Calculated properties

| crystal | symmetry | method | result |
|---|---|---|---|
| TiCuP | Pnma | r2SCAN | G 85.8 GPa; E-modulus 220 GPa; ν 0.28; calculated density 6.04 g/cm³; K 167 GPa; universal anisotropy factor A_U 0.14 |
| Co2Cu | P-3m1 | r2SCAN | interband contribution to ε_2 at 0.5 eV 32; interband contribution to ε_2 at 0.75 eV 24; interband contribution to ε_2 at 1 eV 34; interband contribution to ε_2 at 1.25 eV 35; interband contribution to ε_2 at 1.5 eV 30; interband contribution to ε_2 at 2 eV 18 |
| Ag3ZnF6 | P21/c | r2SCAN | electron effective mass along the a axis 13 m_0 |
| Fe2ScSnO6 | P1 | r2SCAN+U | dE_g/dP -12.0 meV/GPa; calculated volume deformation potential of the band gap a_V 2.23 eV; calculated rate of change of the minimum vertical gap with the natural logarithm of volume 1.83 eV; relative change in magnetic moment per unit volumetric strain, (dM/M)/(dV/V) 0.13; K 185 GPa |